Computed values

formula; space group; case; method; remark; CBM effective mass [mₑ]; experimental value
rhombohedral Cd3Mg2Se4Te; R3m; -; HSE06; -; 0.15; -
HgCN2; P21/c; at 4 GPa; rev-vdW-DF2; -; 0.50; -
rhombohedral CO14; R-3m; -; r2SCAN+D3(BJ); -; 1.72; -
Rh2O3(II)-type diindium trioxide; -; -; LDA; -; 0.14; In2O3 (Ia-3): electron mass 0.3 m_e (crystalline)
orthorhombic GeSiO4; Fdd2; uniaxially strained by +3% along [001]; GLLB-SC; -; 0.55; -
monoclinic LiAlSiGeO6; P2; +0.5% (010) biaxial strain; TASK; -; 0.61; -
Ag2Bi2ZrO4Se2; I4/mmm; -; r2SCAN+rVV10; -; 0.25; -
InAlBP3; Imm2; -; BLYP; doubtful; 0.40; -
cubic Ti4IrRh3As4; P-43m; lattice fixed to that of Hf4IrRh3As4; PBEsol; -; 0.66; -
monoclinic Mg4HgPbSe4Te2; Cm; -1.5% (010) biaxial strain; SCAN+rVV10; -; 0.25; -
C4H6N2Te4; P-1; at 1 GPa; r2SCAN+D3(BJ)-ATM; -; 1.05; -
rhombohedral Li4ZnP2; R-3m; -; r²SCAN; -; 0.67; -
orthorhombic GaAl3P4; Amm2; -; PBEsol+D3; doubtful; 0.36; -
monoclinic AgCrP2S6 (silver chromium thiophosphate); P2/c; uniaxially strained by +1.2% along [001]; r2SCAN+rVV10; not the ground state; 1.52; -
cubic NaAg2AlF6; Fm-3m; 1.5 GPa; HSE06; -; 0.51; -
rhombohedral Y3InAlN5; R3m; lattice fixed to that of Sc3InAlN5; revTPSS; -; 0.35; -
orthorhombic ScInSi2O7; Imma; -2% (001) biaxial strain; PBEsol; -; 0.47; -
monoclinic W4Se5Te3; Cm; uniaxially strained by +3.6% along [010]; LDA; -; 0.49; -
double perovskite Cs2NaYbCl6; -; +1.2% (001) biaxial strain; rSCAN; -; 1.34; -
tetragonal Au2ZnSiS4; I-4; -; WC; -; 0.13; -
hexagonal AgAlO2 (silver aluminium oxide); P6_3/mmc; sheared by +2.4% between the [11-20] and [1-100] axes; rMGGAC; -; 0.53; -
cubic LiRa2ReO6; Fm-3m; -; PBEsol; -; 0.91; -
triclinic Li2ZnBr2I2; P1; ε = +2% along [010], all other strain components zero; GLLB-SC; -; 0.51; -
RbLiPb2S3; Cm; -; HSE12s+SOC; -; 0.69; -
Ca2YSbO6; Fm-3m; -; SCAN+rVV10; -; 0.37; -
GeSb2Te4 (GST-124); -; two-dimensional crystal, uniaxial Δa/a0 = -1%, with a the shortest lattice vector; PBEsol; -; 0.11; -
K2NiF4-type distrontium titanate; -; -; PBEsol; doubtful; 0.59; -
monoclinic RbTaP2O8; C2/m; uniaxially strained by +1.5% along [001]; r²SCAN; doubtful; 1.33; -
monoclinic C4H5ClN2O4; P2_1/c; -; r2SCAN+rVV10; doubtful; 6.59; -
C32H22Br2O2; P-1; -; vdW-DF-cx; -; 3.32; -
monoclinic C2H6Cd; P2_1/c; 1 GPa; r2SCAN+D3(BJ); doubtful; 0.77; -
rhombohedral Mg2Cd3Se3Te2; R3m; -; r²SCAN; -; 0.13; -